Computed values

## RuCp2 adsorbed on α-cristobalite SiO2(101) with 4.9 Cl per nm², non-dissociative adsorption, θ = 0.61 nm⁻²
rev-vdW-DF2//r2SCAN+rVV10 results
remark: not checked against measurements
energy of adsorption, negative when adsorption is favorable: -0.40 eV

## a bilayer of GaSe-type Ga2SSe (S-Ga-Ga-Se from the bottom) in AbbA AccA stacking, sites lettered from the bottom, anions in capitals
rev-vdW-DF2 results
remark: not checked against measurements; sensitive to the choice of valence shells
total energy relative to AbbA BaaB stacking: 62.28 meV per unit cell
vertical distance between the nearest atomic planes of adjacent layers: 3.801 Å

## Hf in place of one Sc atom 2.6 Å below the Sc-terminated ScSi(010) surface, axes c < a < b
r2SCAN+rVV10 on rescaled rev-vdW-DF2 geometries results
remark: the same calculation in rev-vdW-DF2 missed its lab check on pure metals; reference state: run without spin, though it may be magnetic
E_seg (vs. equivalent site 4.8 Å deep, negative when this site is preferred): 0.02 eV

## amorphous GaZnO_x (Ga/Zn = 1/5), O atom (bonded to 1 Ga and 2 Zn; 3.02 Å from the defect) at an O vacancy holding two H (charge +2; as one H on metal and a hydroxyl; the missing O was bonded to 1 Ga and 3 Zn; nearest metals Ga at 1.8 Å, Zn at 1.9 Å, Zn at 2.5 Å, Ga at 3.2 Å and Zn at 3.2 Å)
r2SCAN meta-GGA results
remark: not checked against measurements; a learned potential made the glass; without the cell's charged background, about 0.2 eV higher per unit of positive charge; with the core hole its sign may differ
initial-state O 1s core-level binding energy shift relative to the O average in the defect-free film: 0.15 eV
initial-state O 1s core-level binding energy shift relative to the same atom in the defect-free structure: 0.32 eV